Formula; Case; Functional; Remark; log10[k(250 °C)/s⁻¹] for the adsorbed precursor state reacting
clean ruthenium (0001) surface; "reaction Hf(MeCp)2Me(OMe) → C14H19HfO* + H* (by C-H scission; Hf(MeCp)2Me(OMe) = methoxo(methyl)bis(methylcyclopentadienyl)hafnium) at a full inhibitor layer of butylphosphonic acid (bound by BuPO3H2 → PC4H10O3* + ½ H2; 5.7 per nm²), surface cell area 1.57 nm², p = 10 Pa"; transition-state theory on rev-vdW-DF2//r2SCAN+rVV10; "not checked against measurements; a surface atom is drawn up, over an unknown barrier; from a constrained structure, not a true saddle; the reference layer relaxed to a lower form; with estimated vibrations"; -64.7
amorphous Si3N4 with 4.3 NH2 and 4.3 NH per nm²; reaction NH2* + benzaldehyde → N=C7H6* + H2O, 1.16 nm² cell, gas at 10 Pa; transition-state theory on optB88-vdW//r2SCAN+rVV10; "r2SCAN+rVV10 missed its lab check on sticking probabilities; its edge-sharing tetrahedra may be unusually reactive; one patch of a glass that a learned potential made; the saddle may be that of another motion; the slab has a lower form; with estimated vibrations"; -5.3
amorphous SiO2 with 4.1 OH per nm²; "reaction O-[C4H12NSi]* + AlMe3 → O-AlMe2* + [C4H12NSi]Me (AlMe3 = trimethylaluminium) at a full inhibitor layer of bis(dimethylamino)dimethylsilane (bound by SiMe2(NMe2)2 + H* → SiC4H12N* + C2H7N; 2.1 per nm²), 1.45 nm² cell, gas at 10 Pa"; transition-state theory on ωB97M-V//r2SCAN+rVV10; "not checked against measurements; one patch of a glass that a learned potential made; the slab has a lower form; with estimated vibrations"; -5.7
non-crystalline Al₂O₃ with 7.2 surface OH groups per square nanometer; "reaction O-H* + AlMe2(OiPr) → O-AlMe2* + iPrOH (AlMe2(OiPr) = isopropoxodimethylaluminium) at a full inhibitor layer of aniline (bound by aniline + OH* → C6H6N* + H2O; 4.5 per nm²), surface cell area 1.11 nm², p = 10 Pa"; transition-state theory on optB88-vdW//r2SCAN+rVV10; "not checked against measurements; a higher saddle may lie on the way; one patch of a glass that a learned potential made; the slab has a lower form; with estimated vibrations"; -18.7